DFT results

formula & space group & case & functional & result & experiment \\
\hline
WHf4C4N & I4/m & - & r²SCAN+rVV10 & density 13.56 g/cm³; energy above competing phases 150 meV/atom; cohesive energy 8.09 eV/atom; states at Fermi level 0.31 per eV per atom & - \\
RhIr7BeHgAl6 & P4/nmm & - & DFT-r2SCAN & density 13.86 g/cm³; energy above competing phases 68 meV/atom; cohesive energy 5.89 eV/atom; states at Fermi level 0.19 per eV per atom & - \\
Ac2BaO4 & I-42d & - & DFT-r2SCAN & density 8.84 g/cm³; cohesive energy 6.20 eV/atom & - \\
Ag4Na20Ge7TeSe28 & P1 & - & HSEsol & density 4.07 g/cm³ & - \\
Ir4SnSb3 & Pmmn & - & DFT-r2SCAN & density 13.35 g/cm³; energy above competing phases 59 meV/atom; cohesive energy 5.17 eV/atom; states at Fermi level 0.43 per eV per atom & - \\
Cs2Ca2(SO4)3 & P213 & - & DFT-r2SCAN & density 3.40 g/cm³; energy above competing phases -8 meV/atom; cohesive energy 4.82 eV/atom & - \\
La6PtI10 & P-1 & - & r²SCAN+rVV10 & density 5.35 g/cm³; energy above competing phases 4 meV/atom; cohesive energy 4.28 eV/atom & - \\
NiAl2O4 & Imma & - & DFT-r2SCAN & density 4.53 g/cm³; energy above competing phases 19 meV/atom; cohesive energy 6.00 eV/atom & NiAl2O4 (spinel, Fd-3m): density = 4.52 g/cm³ (X-ray density) \\
AlTi3N & Cmcm & - & DFT-r2SCAN & density 4.44 g/cm³; energy above competing phases -26 meV/atom; cohesive energy 5.57 eV/atom; states at Fermi level 0.55 per eV per atom & - \\
Si3SeS5 & C2/m & - & r²SCAN+rVV10 & density 2.40 g/cm³; energy above competing phases 13 meV/atom; cohesive energy 4.30 eV/atom & - \\
Hf3GeO8 & P-43m & no spin & DFT-r2SCAN & density 9.60 g/cm³; cohesive energy 7.13 eV/atom & - \\
La4Cu2Te3 & Cmc21 & - & DFT-r2SCAN & density 6.57 g/cm³; energy above competing phases 15 meV/atom; cohesive energy 4.64 eV/atom; states at Fermi level 0.55 per eV per atom & - \\
La4Si4O13 & P-1 & - & DFT-r2SCAN & density 4.72 g/cm³; energy above competing phases 26 meV/atom; cohesive energy 6.80 eV/atom & - \\
Ga2Hg3S6 & P2_1 & NM calculation & DFT-r2SCAN & density 5.93 g/cm³ & - \\
Pd4Mo8CN5 & P-6m2 & - & DFT-r2SCAN & density 9.95 g/cm³; energy above competing phases 45 meV/atom; cohesive energy 5.47 eV/atom; states at Fermi level 0.59 per eV per atom & - \\
Th2HgTe & I4/mmm & - & r²SCAN+rVV10 & density 11.79 g/cm³; cohesive energy 4.62 eV/atom; states at Fermi level 0.848 per eV per atom & - \\